Crystal	Symmetry	Case	Theory	Remark	Effective formation energy at 300 °C in the stoichiometric crystal [eV]	Arrhenius formation energy at 300 °C in Al-rich material (0.2 at.% excess Al) [eV]	Arrhenius formation energy at 300 °C in Ca-rich material (0.2 at.% excess Ca) [eV]
Al4Ca	I4/mmm	antisite aluminum on the calcium sublattice	r²SCAN + dilute-defect thermodynamics	not checked against measurements	1.05	0.09	3.89